DFT results

With r2SCAN+rVV10, we obtain for NaEu2Te3 (C2/c) a Eu 5d contribution to N(E$_{F}$) in states per eV per Eu atom of 0.085, a Eu 4f contribution to N(E$_{F}$) in states per eV per Eu atom of 2.47, a Te 5s contribution to N(E$_{F}$) in states per eV per Te atom of 0.005 and a Te 5p contribution to N(E$_{F}$) in states per eV per Te atom of 0.32.
Calculations on Y$_{3}$GaN$_{2}$ (P6$_{3}$/mmc) with r2SCAN yield a width of the energy range where the principal components of Re ε differ in sign of 0.60 eV and a mean ε2 over 800–2500 nm (interband only, no Drude term) of 13.
Calculations on SrPdF$_{4}$ (Fddd) with r2SCAN yield a valence-band separation E$_{v1}$ − E$_{v2}$ of 0.00 eV.
Calculations on NiPt$_{3}$Cu$_{4}$ (Immm) with r2SCAN yield a N(E$_{F}$) including spin-orbit coupling of 0.61 per eV per atom and a binding energy per atom relative to free atoms (SOC included) of 4.57 eV atom⁻¹.
With r2SCAN, we obtain for Ca$_{7}$Sn$_{6}$ (Pnma) a 5s orbital population per Sn atom (occupied states) of 1.6, a centroid of the occupied Sn 5s PDOS (E$_{F}$ = 0) of -6.90 eV, a 5p orbital population per Sn atom (occupied states) of 3.7 and a centroid of the occupied Sn 5p PDOS (E$_{F}$ = 0) of -1.55 eV.
With r2SCAN, we obtain for ScMg6Ag (P-6m2) an unscreened plasma frequency of 3.45 eV, a square root of the mean-square Fermi velocity of 4.55 ×10⁵ m/s, a ρ$_{0}$ × λ of 20.9 ×10⁻¹⁶ Ω m², a lowest Drude plasma frequency of 3.41 eV, a maximum plasma frequency of 3.53 eV and a product of bulk resistivity and mean free path (ρ$_{0λ}$) along the optimal axis of 19.8 ×10⁻¹⁶ Ω m².
With r2SCAN+rVV10 shifted to the HSE06 gap, we obtain for Cs$_{2}$Ag$_{2}$NpSe$_{4}$ (C2/m) a calculated E$_{onset}$ − E$_{g}$ of 0.28 eV, a lowest photon energy with direct absorption coefficient α$_{dir}$ ≥ 10 μm⁻¹ of 2.28 eV, an absorption coefficient at 589 nm from direct transitions of 4.3 per μm and an ideal PCE at 0.5 μm absorber thickness (direct transitions only) of 23.6 %.
Measurements on Au2MnAl (Fm-3m) find a saturation moment per atom of 0.775 μB. With r2SCAN, we obtain for Au2MnAl (P4/mmm) a net magnetic moment μ of 0.00 μB/atom.
Calculations on Sc3CoGa3Sn2 (P-62m) with r2SCAN yield a ρλ along the worst axis of 25.5 ×10⁻¹⁶ Ω m².
Calculations on double perovskite NaHoNiWO$_{6}$ with r2SCAN+U yield an average volume of sodium atoms by Bader partitioning of 7.8 Å3, an average volume of holmium atoms by Bader partitioning of 12.3 Å3, an average volume of nickel atoms by Bader partitioning of 8.8 Å3, an average volume of tungsten atoms by Bader partitioning of 8.6 Å3 and an average volume of oxygen atoms by Bader partitioning of 12.5 Å3.
With HSE06, we obtain for LiAuI$_{4}$ (P2$_{1}$/c) a calculated lowest direct bandgap of 1.33 eV, a calculated E$_{g}$^SOC of 0.90 eV and a calculated smallest same-k valence-to-conduction gap with SOC of 1.21 eV.
With r2SCAN+rVV10, we obtain for TlNpH$_{2}$Br$_{8}$ (P-1) a m$_{h}$* (7° from b) of 7.6 m₀ and a hole eff. mass (17° from [111]) of 43 m₀.
Calculations on La$_{8}$Ir$_{3}$PtTe$_{4}$ (R-3m) with r2SCAN+rVV10 yield a ρλ along the worst axis of 20.7 ×10⁻¹⁶ Ω m².
With r2SCAN, we obtain for WMo$_{2}$ (Cmcm) a Mo–Mo nearest-neighbor distance of 2.73 Å and a W–Mo nearest-neighbor distance of 2.73 Å.
With r2SCAN+rVV10, we obtain for K$_{3}$InPa$_{2}$Te$_{6}$ (C2/m) a formation energy of -1.08 eV atom⁻¹.
With r2SCAN, we obtain for Ni$_{5}$SiSb (P4/mmm) an average volume per atom of 12.6 Å³/atom.